- ArAl2F6 (Fd-3m): DFT-PBE atomic volume 13.2 Å^3/atom
- RbZn3ScS5 (R3m): HSEsol atomic volume 21.0 Å^3/atom